First-principles data

We ran GGA-PBEsol on monoclinic Pt$_3$PdSi$_4$ (platinum palladium silicide) [Pm] (+1% (010) biaxial strain) and found that its maximum first-shell Pd–neighbour separation r$_{max}$ is 2.897 Å and its out-of-plane strain normal to (010) is -1.210 %. When MnP-type PdGe [Pnma] is calculated with GGA-PBE, the maximum first-shell Pd–neighbour separation r$_{max}$ is 3.034 Å. We ran GGA-PBEsol on orthorhombic intermetallic Pt$_3$Pd [Cmmm] (uniaxial strain ε = -0.5% along [100]) and found that its maximum first-shell Pd–neighbour separation r$_{max}$ is 2.763 Å and its strain averaged over the two transverse directions is 0.185 %. We ran GGA-PBE on orthorhombic intermetallic Ce$_4$AuPdCu$_2$ [Pmmm] (under 4 GPa pressure) and found that its maximum first-shell Pd–neighbour separation r$_{max}$ is 3.139 Å and its relative volume change is -5.465 %. We ran GGA-PBEsol on orthorhombic PdNiSi$_2$ (palladium nickel silicide) [Pmc2$_1$] and found that its maximum first-shell Pd–neighbour separation r$_{max}$ is 2.786 Å. When Pt3Pd3GeSi2 [Amm2] is calculated with GGA-PBEsol, the maximum first-shell Pd–neighbour separation r$_{max}$ is 2.838 Å. When monoclinic IrPdGeSi [Pm] (-1.2% (100) biaxial strain) is calculated with DFT-LDA, the maximum first-shell Pd–neighbour separation r$_{max}$ is 2.940 Å and the out-of-plane strain normal to (100) is 0.996 %. When monoclinic intermetallic IrRhPd$_2$ [C2/m] (uniaxial strain ε = -2% along [001]) is calculated with GGA-PBEsol, the maximum first-shell Pd–neighbour separation r$_{max}$ is 2.738 Å and the strain averaged over the two transverse directions is 0.645 %.